First-principles data

ordered Ga0.8Al0.2P (space group R3m) (ε_biax = -1.5% in the (0001) plane) was studied in LDA, where its mean electron mass equals 0.36 m_e.
ordered W0.75Mo0.25O3 (space group P4/mmm) was studied in PBEsol (remark: doubtful: the gap is so narrow that the bands may be inverted), where its mean electron mass equals 0.21 m_e.
monoclinic O2Zr (ε_biax = +1% in the (001) plane) was studied in PBE (remark: doubtful), where its mean electron mass equals 1.45 m_e.
ordered Zr0.25Ti0.75O2 (space group C222) (+2.4% (100) biaxial strain, out-of-plane dimension fixed) was studied in PBEsol, where its mean electron mass equals 0.69 m_e.
Within LDA, ordered K0.5Na0.5Cl (space group P-3m1) (ε_biax = +1.5% in the (0001) plane) is found to have a mean electron mass of 0.40 m_e.
HgGeSe2 (space group Pmn21) (+2.4% biaxial strain in the (001) plane, other dimensions held) was studied in PBE (remark: doubtful: it relaxed to a cell whose proportions differ from the given one's by over 8%), where its mean electron mass equals 0.38 m_e.
LiNa2CuSe2 (space group P-6m2) was studied in LDA, where its mean electron mass equals 0.09 m_e.
SnSi5C6 (space group P3m1) (-2.4% biaxial strain in the (0001) plane, other dimensions held) was studied in TPSS, where its mean electron mass equals 0.51 m_e.
Within PBE+D3(BJ), ordered Sn0.2Si0.8C (space group P3m1) is found to have a mean electron mass of 0.40 m_e.
ordered PbZr0.5Hf0.5O3 (space group R3m) was studied in GLLB-SC, where its mean electron mass equals 0.40 m_e.
Within PBE+SOC, cubic perovskite CdF3Rb (under +2.25% shear between [001] and [110]) is found to have a mean electron mass of 0.43 m_e.
ordered Zn0.5Cd0.5In2Se4 (space group C2) was studied in PBEsol, where its mean electron mass equals 0.10 m_e.
ordered Hf0.75Zr0.25S1.5Se0.5 (space group Pm) (ε_biax = +3% in the (001) plane) was studied in LDA, where its mean electron mass equals 0.51 m_e.
WMo3O12 (space group Pm) (+0.5% biaxial strain in the (001) plane) was studied in rVV10, where its mean electron mass equals 1.02 m_e.
Within LDA, GeSb2Sc2Te7 (space group P3m1) (remark: doubtful: the gap is so narrow that the bands may be inverted) is found to have a mean electron mass of 2.39 m_e.
Within GLLB-SC, MgCdZn2S4 (space group P3m1) (-2% uniaxial strain along [0001]) is found to have a mean electron mass of 0.21 m_e.
Within PBE, orthorhombic HfO3Pb (space group Pbam) (+1% [010] uniaxial strain, lateral dimensions fixed) is found to have a mean electron mass of 0.35 m_e.
NiO4W (space group P2/c) (ε_biax = +0.75% in the (001) plane) was studied in PW91, where its mean electron mass equals 1.01 m_e.
A sheet of CaI2 was studied in rSCAN, where its mean electron mass equals 0.65 m_e.
TeSe5 (space group C2) (+1.2% biaxial strain in the (001) plane) was studied in PBE+D3(BJ) (remark: doubtful: the gap is so narrow that the bands may be inverted), where its mean electron mass equals 0.09 m_e.
ordered Sc0.8Al0.1In0.1N (space group R-3m) was studied in LDA (remark: doubtful: the gap is so narrow that the bands may be inverted), where its mean electron mass equals 0.31 m_e.
Within PBEsol, cubic Br3CsPb (space group Pm-3m) (-1.6% uniaxial strain parallel to [111]) (remark: doubtful: the result may have an error that comes from the set-up or the analysis) is found to have a mean electron mass of 0.19 m_e.
Ca2Cl7Rb3 (space group I4/mmm) was studied in PBEsol, where its mean electron mass equals 0.43 m_e.
ordered InP0.75As0.25 (space group Pmm2) was studied in vdW-DF-cx, where its mean electron mass equals 0.03 m_e.